Calculated properties

* ordered Sn0.375Ge0.375Si0.25 (P3m1): PBEsol volume 26.2 Å³/atom
* Pb2HfTiO6 (I4/m), under uniaxial strain of -3% in the [100] direction: MACE-MPA-0 (machine-learned potential) volume 13.2 Å³/atom